First-principles data

## intermetallic SrMg4 (#69)
PET-MAD-S 1.6 (machine-learned potential) results
largest normal-mode wavenumber at the simulation cell's Brillouin-zone center: 271.3 cm-1

## intermetallic LiScAuIn (#216)
PET-MAD-S 1.6 (machine-learned potential) results
formation energy from the elements: -0.65 eV/atom

## SrTiBr6 (strontium titanium bromide) (#166)
PBEsol results
elastic stiffness constant C11: 2.87 GPa
elastic stiffness constant C12: 1.12 GPa
elastic stiffness constant C13: 3.03 GPa
elastic stiffness constant C33: 46.67 GPa
elastic stiffness constant C44: 2.19 GPa

## NbCoGa2 (P4/mmm)
MACE-MPA-0 (machine-learned potential) results
softest optical mode frequency at q = 0 (negative if unstable): 122.4 cm-1

## Sc2InYN4 (scandium indium yttrium nitride) (#65)
PBEsol on HSE06 bands+SOC results
one-third of the trace of the electron mobility tensor at room temperature: 222.7 cm2/V·s

## intermetallic CoTi (#123), cell parameters taken from CoMn
LDA results
remark: doubtful
net magnetic moment μ: 0.05 μ_B/atom

## Lu3SSb2 (#164)
r²SCAN results
electrical resistivity at 300 K: 39.5 micro-ohm cm

## KPF6 (R-3)
DD-r2SCANH+SOC results
calculated energy gap: 14.72 eV

## Al3As3Ga2P2 (#160)
HSE06 results
calculated direct band gap: 2.167 eV

## Rb2ScInBr6 (rubidium scandium indium bromide) (#146), cell parameters taken from K2ScInBr6
PBEsol results
remark: without LO-TO splitting
ω_max(Γ): 226 cm-1

## intermetallic ZrGaZn2 (#139), cell parameters taken from ZrGaAl2
LDA+SOC results
calculated energy gap: 0.00 eV

## TiNb2Rh3 (P4/mmm)
r2SCAN+rVV10 results
V/N: 15.2 Å^3/atom

## Ba2Sr4Se3Te3 (C2/m)
HSE06 results
remark: doubtful: it includes the strain energy of another functional's geometry
Ba2SeTe–Sr2SeTe mixing energy (R-3m endmembers as reference): 12.30 meV per atom

## Na2Cu2ZrO4 (sodium copper zirconium oxide) (#12)
rev-vdW-DF2 results
calculated direct band gap: 2.346 eV

## BrCl3GeNa2 (#38)
PBEsol results
average ε_∞: 3.445
direction-averaged n(0): 1.856

## Ga4InP2Sb3 (#160)
r²SCAN results
softest optical mode frequency at q = 0 (negative if unstable): 35.23 cm-1